| Crystal | Symmetry | Theory | Remark | Total magnetic moment per atom [μ_B/atom] |
|---|---|---|---|---|
| LuCuS2 | P3m1 | HSE06+D3 | - | 0.00 |
| Pb2La4Cl3 | P-3m1 | rev-vdW-DF2 | - | 0.00 |
| Cu₅As | Cmmm | r2SCAN+rVV10 | - | 0.00 |
| Cs₂SbBr₅ | I4mm | r2SCAN+rVV10 | - | 0.00 |
| alpha-quartz-type FePO₄ | P3₁21 | r2SCAN+U | - | 0.00 |
| K₃Ag₂ | C2/c | revTPSS | - | 0.00 |
| CaDyScSe₄ | P2/m | DFT (r2SCAN) | 4f moments left out | 0.00 |
| Zr₅Al₄ | P6₃/mcm | r2SCAN+rVV10 | - | 0.00 |
| Pb₂ScSbO₆ | C2/c | DFT (r2SCAN) | - | 0.00 |
| CuZn₂AlTe₄ | I4̄ | r2SCAN+rVV10 | - | 0.00 |
| BaAgZn | P6̄m2 | DFT (r2SCAN) | - | 0.00 |
| YCrO4F | C2/m | DFT (r2SCAN) | - | 0.00 |
| LaPd2Ge2 | I4/mmm | DFT (r2SCAN) | - | 0.00 |
| SrCaPrSbO₆ | P1̄ | DFT (r2SCAN) | 4f moments left out | 0.00 |
| CuP₂ | P2₁/c | DFT (r2SCAN) | - | 0.00 |
| UNi₂Si₂ | I4/mmm | DFT (r2SCAN) | - | 0.00 |
| Ca₂PdZn₂ | Immm | DFT (r2SCAN) | - | 0.00 |
| InAl₇Sb₈ | F4̄3m | r2SCAN+rVV10 | - | 0.00 |
| Mg₂Al₂Te₅ | P3̄m1 | r2SCAN+rVV10 | - | 0.00 |
| TiSnO₄ | Cmmm | hybrid DFT (HSE06) | - | 0.00 |
| MgAgIn₂ | P4/mmm | DFT (r2SCAN) | - | 0.00 |
| Zr2Co12P7 | P-6 | DFT (r2SCAN) | - | 0.35 |
| VMo4Si3 | I4/mcm | DFT (r2SCAN) | - | 0.00 |
| TeF₄ | P2₁2₁2₁ | HSE06+D3 | - | 0.00 |